Computed values

Compound  Case  Functional  Remark  Harmonic wavenumber [cm-1]
hydroxylated (101) face of α-cristobalite SiO2 with 4.9 OH nm⁻² present as single silanols  band of the bend of OH bonded to Hf and Si (one mode per cell) at the reacting site before the step O-HfBr3* + H2S → O-HfBr2(SH)* + HBr (earlier: HfBr4 binds at O-H and loses Br as HBr), A_cell = 1.6 nm²  HSE06-D3(BJ)  such values missed their lab check in r2SCAN+rVV10  1131